Q: What does ωB97M-V//r2SCAN+rVV10 with a CCSD(T) cluster correction give for the reaction SiHCl3(g) + H* → SiHCl2* + HCl(g) (exchange with a surface group; the two bonds swap partners) at a surface Si atom at a step's edge on H-passivated Si(001)-(2×1) with nonrebonded SB step edges (4.73 nm² cell) (remark: not checked against measurements)?
A: The activation barrier (from the adsorbed state) is 2.66 eV, the transition-state energy (relative to the separated reactants) is 2.28 eV, the reverse barrier (from the adsorbed products) is 1.75 eV and the overall barrier (largest rise from any state to a later one, desorption included) is 2.66 eV.

Task: estimate the LC-ωPBE-D3(BJ)/SMD//B3LYP-D4 result for the aqueous-phase reaction of H2O with Si(SiH3)3-SiH3 (Si cluster model) that breaks the Si-Si bond (3 further explicit waters, in pure water, an alternative to the lowest path found, direct path with no adduct) (remark: this method missed its lab check).
Answer: Gibbs energy barrier at 25 °C (largest rise from the reactants or any minimum reached first) 168.6 kJ/mol

Task: estimate the DD-r2SCAN result for a Zn-on-Ga antisite next to a Zn-on-Ga antisite in InGaZnO4 (indium gallium zinc oxide) (space group P2/m, no. 10) (with its cations ordered, in its lowest form at each charge) (remark: not checked against measurements).
Answer: relaxation volume (charge +1, Fermi level at the valence band top) 11.4 Å³ and relaxation volume (charge +1, Fermi level at the conduction band bottom) 15.0 Å³

Q: What does r2SCAN with HSE06 band edges give for F at an interstitial site in c-boron monophosphide (remark: a lower state may be missing)?
A: The transition level above valence band (+1/0) is 1.13 eV, the transition level below conduction band (+1/0) is 0.83 eV, the transition level above valence band (0/-1) is 1.71 eV and the transition level below conduction band (0/-1) is 0.26 eV.